First-principles data

| crystal | space group | system | method | remark | result |
|---|---|---|---|---|---|
| orthorhombic Cs$_{2}$Te$_{3}$ | Cmc2$_{1}$, No. 36 | -2% axial strain in the [100] direction | SCAN | - | m$_{h}$* (harmonic average over directions) 1.175 m_e |
| hexagonal scandium aluminate (ScAlO$_{3}$) | P6$_{3}$/mmc, No. 194 | - | LDA | - | m$_{h}$* (harmonic average over directions) 0.830 m_e |
| Zn2Cd3SSe4 | Imm2 | - | TASK | - | m$_{h}$* (harmonic average over directions) 0.354 m_e |
| RbScTe2 | R-3m | - | r²SCAN | - | m$_{h}$* (harmonic average over directions) 0.321 m_e; G$_{H}$ 19.87 GPa; Hill-averaged Young's modulus 49.55 GPa; C$_{11}$ 60.67 GPa; C$_{12}$ 17.56 GPa |
| hexagonal tungsten ditelluride (WTe$_{2}$) | P-6m2, No. 187 | -1.5% biaxial strain parallel to (0001), zero out-of-plane strain | rev-vdW-DF2 | - | m$_{h}$* (harmonic average over directions) 0.672 m_e; strain energy 6.045 meV/atom; mean biaxial stress (tension positive) -2.512 GPa |
| LaTlSe2 | R-3m | - | optB88-vdW | - | m$_{h}$* (harmonic average over directions) 0.318 m_e; G$_{H}$ 20.89 GPa; Hill-averaged Young's modulus 53.14 GPa; C$_{11}$ 69.87 GPa; C$_{12}$ 22.16 GPa |
| C30H18 | P21/c | at 4 GPa | SCC-DFTB+LJ (tight binding) | doubtful | m$_{h}$* (harmonic average over directions) 2.864 m_e |
| O1-NiO2 | P-3m1 | -0.8% uniaxial strain along [1-100] | r2SCAN+rVV10 | doubtful | m$_{h}$* (harmonic average over directions) 3.502 m_e |
| triclinic C$_{30}$H$_{12}$O$_{4}$ | P-1, No. 2 | pressurized to 8 GPa | LDA | - | m$_{h}$* (harmonic average over directions) 0.956 m_e |
| rhombohedral lutetium scandate (LuScO$_{3}$) | R3m, No. 160 | using the GaScO$_{3}$ cell parameters | r²SCAN | - | m$_{h}$* (harmonic average over directions) 1.113 m_e |
| trigonal calcium borophosphate (CaBPO$_{5}$) | P3$_{1}$21, No. 152 | - | GGA-PBEsol | - | m$_{h}$* (harmonic average over directions) 1.359 m_e |
| chalcopyrite copper aluminum diselenide | I-42d, No. 122 | +1% axial strain in the [001] direction | r²SCAN | - | m$_{h}$* (harmonic average over directions) 0.492 m_e; strain energy 0.354 meV/atom; uniaxial stress (tension positive) 0.560 GPa |